Task: estimate the DFT-r2SCAN result for a Cu-on-Zn substitution in Al1 Ga1 S4 Zn1 (space group No. 82) (1/5 substitution).
Answer: M_tot per cell 1 μ_B and largest on-site spin moment 0.406 μ_B

Q: What does DFT-PBEsol give for Mg substituting for Cr in rock-salt CrN (space group Fm-3m) (1 in 16) (remark: not the ground state; doubtful)?
A: The M_tot per cell is 28.16 μ_B.

Q: What does DFT-PBEsol give for Al substituting for V in tetragonal LaVO4 (space group I41/amd) (1 in 8)?
A: The M_tot per cell is 2 μ_B and the largest on-site spin moment is 0.318 μ_B.

Q: What does SCAN give for an Ir-on-Ta substitution in Li7 O6 Ta1 (space group No. 146) (1/4 substitution)?
A: The M_tot per cell is 2 μ_B and the largest on-site spin moment is 1.146 μ_B.

Task: estimate the r2SCAN+rVV10 result for a neutral Pt self-interstitial in Ni1 O6 Pt1 Sr3 (space group No. 167) (44 atoms per supercell).
Answer: M_tot per cell 8 μ_B and largest on-site spin moment 1.646 μ_B

Task: estimate the DFT-PBEsol result for an Ag-on-Mn substitution in Mn1 O6 Sc2 Ti1 (space group No. 146) (1/4 substitution).
Answer: M_tot per cell 14 μ_B and largest on-site spin moment 3.784 μ_B

Task: estimate the optB88-vdW result for a neutral P self-interstitial in Al7 As3 P4 (space group No. 1) (28 atoms per supercell) (remark: doubtful: the moment doesn't fit the electron count, so bands are partly filled on this k-mesh).
Answer: M_tot per cell 0.667 μ_B and largest on-site spin moment 0.214 μ_B

Q: What does DFT-PBEsol give for a Pd-on-Rh substitution in Fe1 Ni2 O6 Rh1 (space group No. 146) (1/4 substitution)?
A: The M_tot per cell is 11 μ_B and the largest on-site spin moment is 1.333 μ_B.

Task: estimate the DFT-PBEsol result for a Co-on-Bi substitution in tetragonal zircon bismuth orthovanadate (space group No. 141) (with 25% cobalt).
Answer: M_tot per cell 4 μ_B and largest on-site spin moment 2.690 μ_B

Q: What does vdW-DF give for Zn substituting for Bi in MgBi2O6 (space group P42/mnm) (1 in 8) (remark: doubtful: the moment doesn't fit the electron count, so bands are partly filled on this k-mesh)?
A: The M_tot per cell is 2.895 μ_B and the largest on-site spin moment is 0.385 μ_B.

Task: estimate the DFT-HSE06 result for P substituting for S (site 3 of 3) in Zn5S3Te2 (space group R3m) (1 in 12) (remark: doubtful).
Answer: M_tot per cell 0.000 μ_B and largest on-site spin moment 0.000 μ_B

Q: What does DFT-PBEsol give for a neutral La vacancy in LaYO3 (space group P-6m2) (45-atom cell) (remark: doubtful: the moment doesn't fit the electron count, so bands are partly filled on this k-mesh)?
A: The M_tot per cell is 1.447 μ_B and the largest on-site spin moment is 0.108 μ_B.

Q: What does DFT-PBEsol give for a neutral In-site vacancy in In2 N3 Sc1 (space group No. 71) (30 atoms per supercell) (remark: doubtful: the moment doesn't fit the electron count, so bands are partly filled on this k-mesh)?
A: The M_tot per cell is 0.668 μ_B and the largest on-site spin moment is 0.075 μ_B.

Q: What does mTASK give for a Si-on-O substitution (next to 1 Mg and 2 Mo) in wolframite-type magnesium molybdate (1/16 substitution)?
A: The M_tot per cell is 0.000 μ_B and the largest on-site spin moment is 0.837 μ_B.

Task: estimate the DFT-PBEsol result for Co substituting for Mg (6-fold site) in Mg2SiO4 (space group Cmc21) (8.33% Co).
Answer: M_tot per cell 3 μ_B and largest on-site spin moment 2.448 μ_B

Task: estimate the DFT-r2SCAN result for an In-on-Sn substitution in O6 Sn1 Sr4 (space group No. 167) (1/4 substitution).
Answer: M_tot per cell 1 μ_B and largest on-site spin moment 0.118 μ_B

Q: What does DFT-PBEsol give for a Cu-on-Mn substitution in Cs2 Mn1 Sn1 Te4 (space group No. 2) (1/4 substitution)?
A: The M_tot per cell is 14.03 μ_B and the largest on-site spin moment is 4.174 μ_B.

Task: estimate the DFT-r2SCAN result for an Ag-on-Sn substitution (site 1 of 2) in Ba1 Se4 Sn2 Sr1 (space group No. 10) (1/8 substitution) (remark: doubtful: the moment doesn't fit the electron count, so bands are partly filled on this k-mesh).
Answer: M_tot per cell 0.830 μ_B and largest on-site spin moment 0.062 μ_B

Task: estimate the DFT-PBEsol result for an Au-on-Zn substitution (site 2 of 2) in Mg4 O7 Zn3 (space group No. 166) (with 11.1% gold).
Answer: M_tot per cell 1 μ_B and largest on-site spin moment 0.434 μ_B

Q: What does DFT-r2SCAN give for a Sn-on-B substitution in KBO2 (potassium metaborate) (space group No. 167) (1/12 substitution)?
A: The M_tot per cell is 1 μ_B and the largest on-site spin moment is 0.236 μ_B.

Task: estimate the PBEsol+SOC result for a Pd-on-Si substitution in alpha-cristobalite silicon dioxide (1/8 substitution).
Answer: M_tot per cell 1.954 μ_B, largest on-site spin moment 0.712 μ_B and magnitude of the largest atomic orbital magnetic moment 0.144 μ_B

Task: estimate the DFT-HSE06 result for a neutral Sr-site vacancy (10-fold site) in Cr2 O8 Sr3 (space group No. 5) (26 atoms per supercell).
Answer: M_tot per cell 2 μ_B and largest on-site spin moment 0.837 μ_B

Q: What does DFT-r2SCAN give for a neutral Mn-on-Fe antisite in Al1 Fe1 Mn2 (space group No. 216) (32 atoms per supercell) (remark: doubtful: a reported test of magnetic order or of stability may not show what is said of it)?
A: The M_tot per cell is 74.38 μ_B and the largest on-site spin moment is 3.610 μ_B.

Task: estimate the BEEF-vdW result for an As-on-O substitution in Al1 N1 O1 Zn1 (space group No. 26) (1/8 substitution).
Answer: M_tot per cell 0.999 μ_B and largest on-site spin moment 0.280 μ_B